{"formula": "davemaoite (CaSiO3)", "sg": "Pm-3m", "case": "-1.5% strain applied along the [001] axis", "xc": "LDA (VWN)", "hole effective mass (harmonic mean over directions) [m₀]": 0.869}
{"formula": "Bi4SnS7", "sg": "P-3m1", "xc": "r2SCAN+rVV10", "remark": "doubtful", "hole effective mass (harmonic mean over directions) [m₀]": 0.675}
{"formula": "WMoBa6O12", "sg": "R-3", "xc": "r2SCAN meta-GGA", "remark": "doubtful", "hole effective mass (harmonic mean over directions) [m₀]": 4.037}
{"formula": "In2Sc2Al3N7", "sg": "I4/mmm", "case": "-1.5% (001) biaxial strain", "xc": "DFT (PBEsol)", "hole effective mass (harmonic mean over directions) [m₀]": 0.496, "strain-induced change in total energy [meV atom⁻¹]": 6.015, "average in-plane stress (tensile positive) [GPa]": -6.142}